Simulation summary

## Pt in place of one Si atom 1.4 Å below the Si-terminated NiSi2(111) surface
RPBE on rescaled rev-vdW-DF2 geometries results
remark: the same calculation in rev-vdW-DF2 missed its lab check on pure metals
E<sub>sub</sub> (Pt replacing Si, solid Pt and Si as references): -0.38 eV
segregation energy relative to the equivalent site 4.6 Å below the surface (negative if this site is favored): 0.27 eV

## SiGe (F-43m) with Bi on 6.25% of the Si sites (1.5×10²¹ cm⁻³), ordered alloy, periodic array of neutral dopants, at the undoped r2SCAN lattice, no spin-orbit coupling
HSE06 on r2SCAN geometries results
remark: this method missed its lab check
electron optical mass (pristine host, rigid-band model, same carrier concentration): 0.380 m₀
unscreened ħω_p (undoped host, rigid bands, same electron concentration): 2.31 eV

## clean TiN(100), tricarbonyl(trimethylenemethane)ruthenium adsorbed on a full inhibitor layer of trichloro(propyl)silane (bound by Si(nPr)Cl3 → SiC3H7Cl2* + Cl*; 1.7 per nm²), 1.78 nm² of surface per supercell
r2SCAN+rVV10 results
shortest distance from the molecule's O to the surface's Ti: 2.33 Å
height of the precursor Ru atom above the topmost heavy atom of the undisturbed layer: -0.2 Å
net charge of the adsorbed molecule by Bader charge analysis: -0.04 e

## the reaction Ni(EtCp)* → Ni(cyclo[C(CHCH3)CHCHCHCH])* + H* on Ni-terminated δ-Ni2Si(100) (axes b < a < c)
optB88-vdW//rev-vdW-DF2 results
remark: the same calculation in rev-vdW-DF2 missed its lab check; the barrier may be too low, as DFT didn't follow the whole path
reaction barrier measured from the adsorbed reactant: 0.27 eV

## amorphous InGaZn<sub>4</sub>O<sub>7</sub> capped with amorphous HfO<sub>2</sub>, Ga atom (bonded to 3 O at 1.83 to 1.92 Å and 1 N at 1.91 Å; bonded to the added N; 0.5 Å into the amorphous InGaZn4O7 from the interface) at an O vacancy with added NH (charge 0; 1.2 Å into the amorphous InGaZn4O7 from the interface) in a stack
PBEsol ΔSCF on HSE06 geometries results
remark: atoms' shifts narrowly missed their lab check; one small model of the interface
ΔE<sub>B</sub>(Ga 2p) relative to the same atom in the defect-free system: -0.14 eV
initial-state Ga 2p binding energy shift relative to the same atom in the defect-free structure: 0.00 eV
core-hole screening contribution to the Ga 2p shift with respect to the same atom in the absence of the defect: -0.14 eV

## outward N diffusion at Al<sub>3</sub>Sc(111) (Al/Sc termination), surface coverage of 4.6 N atoms per nm², 4 per supercell, most weakly adsorbed atom going from its most favorable site no deeper than 2.15 Å to its most favorable surface site, the rest left on the surface
r2SCAN+rVV10 on rescaled rev-vdW-DF2 geometries results
remark: not checked against measurements
ZPE-uncorrected overall barrier: 0.86 eV

## surface dissociation step AlF<sub>2</sub>* + * → AlF* + F* on Al/Rh-terminated RhAl(110)
optB88-vdW//rev-vdW-DF2 results
remark: the same calculation in rev-vdW-DF2 missed its lab check
reaction barrier measured from the adsorbed reactant: 0.83 eV

## single platinum atom on the (100) face of rhodium
r2SCAN+rVV10 results
remark: the program warned about an electronic state
closest Rh separation at the diffusion saddle point (lowest-barrier hop): 2.42 Å
height above the topmost atom of the clean surface at the saddle point of the lowest-barrier hop: 1.93 Å
Bader charge at the saddle point for the most favorable hop: -0.28 e
absolute Hirshfeld spin moment of the adatom at the saddle point of the easiest hop: 0.00 Bohr magnetons

## α-AlF<sub>3</sub>(01-12) at the pentacoordinated surface site, ligand transfer F* + Sn(acac)2 → acac* + SnF(acac), which hands acac to a top Al atom (originally bonded to 5 F), periodic surface cell, 1.92 nm² in area
rev-vdW-DF2//r2SCAN+rVV10 results
remark: r2SCAN+rVV10 missed its lab check on barriers; a higher saddle may lie on the way; a lower path may exist; the saddle covers only a later part of the step; the saddle covers only part of the step; the saddle may be that of another motion
reverse activation barrier relative to the adsorbed products: 0.68 eV

## gas-phase dissociative electron attachment e⁻ + MeSO3H → CH2SO2OH + H⁻, parent molecule: methanesulfonic acid
CCSD(T)//ωB97X-D3(BJ) results
remark: not checked against measurements
0 K thermochemical limit for the reaction: 3.73 eV

## transition state in the aqueous cleavage of the Ge-H bond of GeH(GeH3)2-H (a cluster model of germanium) by acid hydrolysis with H3O⁺, 3 further explicit waters, etchant at 1 mol/L, direct path with no adduct; at this point: Ge-O forms, Ge-H breaks and 2 H transfers
B3LYP-D4/C-PCM results
Ge–H_LG distance (LG: leaving group): 1.793 Å
magnitude of the imaginary vibrational frequency: 719 cm^-1
forming Ge–O bond distance: 2.391 Å
angle between the incoming and leaving groups at the reaction center: 173 degrees

## aqueous [Sc(H2O)7]³⁺, capped octahedral, singlet
B3LYP-D4/C-PCM with 12 explicit outer waters results
average scandium–water bond length: 2.197 Å
mean number of hydrogen bonds accepted from the solute by outer-shell water molecules: 12.5
mean H-bond count with outer waters (solute as acceptor): 2